First-principles data

formula  space group  case  method  remark  result
(0 1 0) YIrSi surface  Pnma  t_film = 6.3 Å  DFT-PBEsol  -  DOS within ~0.2 eV of EF 0.658 states/eV per atom
TlPS3  Immm  -  hybrid DFT (HSE06)  -  calculated largest energy gap near the Fermi level 2.844 eV; calculated occupied-unoccupied gap 2.844 eV
Zr2V3Ru  P6_3/mmc  -  DFT (r2SCAN)  -  DOS within ~0.4 eV of EF 0.958 states/eV per atom
SnGeSe3  P2_1/c  -  rVV10  -  electron band mass 0.56 m_e
(10-10) MgCuP surface  P-62m  t_film = 10.9 Å  DFT (r2SCAN)  -  vacuum work function 2.93 eV
GeSiN2O  Pmm2  neutral V_Ge, supercell size: 40 atoms  hybrid DFT (HSE06)  -  calculated largest energy gap near the Fermi level 2.110 eV; calculated occupied-unoccupied gap 2.108 eV; net spin magnetic moment per cell 4 μ_B; largest atomic spin magnetic moment 0.779 μ_B
(1 0 0) CoNi2Al4 surface  C2/m  t_film = 8.7 Å  DFT (r2SCAN)  -  avg. NN distance rNN 2.396 Å; separation of the film's two opposite outermost atomic planes 7.755 Å; shortest nearest-neighbor distance 2.367 Å
U2RuC2  I4/mmm  -  DFT (LDA)  -  calculated VBM–CBM gap 0.00 eV
(0 1 0) Cs2AgCl7 surface  I4/mmm  t_film = 15.1 Å  hybrid DFT (HSE06)  -  electron affinity 5.82 eV
Ba2SrAg6  P-31m  neutral H_i, supercell size: 27 atoms  DFT-PBEsol  -  DOS within ~0.4 eV of EF 0.387 states/eV per atom
Ti6PdSb2  P31m  neutral V_Ti (13-fold site), 27-atom simulation cell, with respect to the elemental phases  DFT (LDA)  doubtful: it includes the strain energy of another functional's geometry  formation energy 2.43 eV
InS  -  sheet  HSE12s  -  VBM depth below vacuum 6.87 eV